According to PBEsol on HSE06 geometries, Au on Si's site in 3C-SiC in F-43m (3C polytype, charge -1, spin 1, about C3v symmetry, nucleus: C with 4 Si at 1.87 to 1.89 Å, 4.82 Å from the atom with the most spin, mean of 3 alike) (remark: the ground state is unsure) has an A_iso(¹³C) of 2.09 MHz, a b(¹³C) (where A∥ = a + 2b) of 1.23 MHz and a net spin within the atom's Voronoi cell of 0.021 electrons.
At the PBEsol on HSE06 geometries level, Ni on C's site in C in Fd-3m (charge -2, spin 1, about C3v symmetry, nucleus: C with 3 C at 1.48 Å and 1 Ni at 1.77 Å, 1.77 Å from the atom with the most spin) shows an A_iso(¹³C) of -4.88 MHz, a b(¹³C) (where A∥ = a + 2b) of 0.76 MHz and a net spin within the atom's Voronoi cell of 0.021 electrons.